Compound & Symmetry & Functional & Volume [Å³/atom] \\
\hline
monoclinic Fe$_{6}$PtNi$_{2}$ & #12 & PET-OMat-S (machine-learned potential) & 12.1 \\